DFT results

## BeCd4SSe4 (space group R3m), (11-20) surface, 6.2 Å film
DFT-PBEsol results
electron affinity: 4.1 eV

## Zr2TiMoC4 (space group C2/m), neutral Ti vacancy (VTi), 32-atom supercell
DFT-r2SCAN results
average DOS within approximately ±0.4 eV of the Fermi level: 0.240 states/eV per atom

## SnO2 (stannic oxide) (space group P-3m1), two-dimensional structure, 1 monolayer
CHGNet 0.3.0+D3(BJ) (machine-learned potential) results
cleaving energy: 0.4 J m⁻²

## FeGa4Al (space group I4/mcm), In substitutional on Al (InAl), 1 out of 4
DFT-PBEsol results
ΔE_sub: 0.9 eV